DFT results

Formula, Symmetry, Theory, Result
Cs2ZnSiO4, Fmm2, r²SCANh, calculated minimum direct band gap 4.40 eV; mass density 4.26 g cm⁻³; decomposition energy ΔE_d (compound minus competing phases) 32 meV/atom
Fr2PdBr4, I4/mmm, r2SCAN, calculated minimum direct band gap 1.77 eV
orthorhombic Ag2Ba2O2Se2Zn, Cmce, HSE06, calculated minimum direct band gap 2.06 eV
orthorhombic Bi2K2MgSr, Pmc2_1, HSE06, calculated minimum direct band gap 0.59 eV
rhombohedral CdCoO6Tc2, R3, r²SCAN+U, calculated minimum direct band gap 1.62 eV
trigonal AsLaO6Pd, P312, r²SCAN+rVV10, calculated minimum direct band gap 2.18 eV
orthorhombic BaS·6H2O, Pmm2, r²SCAN+rVV10, calculated minimum direct band gap 4.08 eV
monoclinic P2S6Sn2, C2/c, HSE06, calculated minimum direct band gap 2.94 eV
CsB2O3F, P3, HSE06, calculated minimum direct band gap 6.72 eV; mass density 3.64 g cm⁻³
CoCl2·2H2O, C2/m, r²SCAN+rVV10, calculated minimum direct band gap 1.70 eV
monoclinic BiLiO2, Cc, HSE06, calculated minimum direct band gap 1.99 eV
orthorhombic EuO3Se, Pmn2_1, r2SCAN, calculated minimum direct band gap 0.77 eV